Simulation summary

1. Au₄MnS₄ [I4̄2m]: MACE-MPA-0 (machine-learned potential) (remark: without LO-TO splitting) highest zone-center phonon frequency 245 cm⁻¹
2. BaLaCuS₂Se [Cmcm]: SevenNet-l3i5 (machine-learned potential) (remark: without LO-TO splitting) highest zone-center phonon frequency 252 cm⁻¹
3. SiHBr₃ [P6₃], at a pressure of 8 GPa: r2SCAN+D3(BJ) (remark: without LO-TO splitting) highest zone-center phonon frequency 2407 cm⁻¹
4. TaCuAl [Imma]: HISS (remark: without LO-TO splitting) highest zone-center phonon frequency 510 cm⁻¹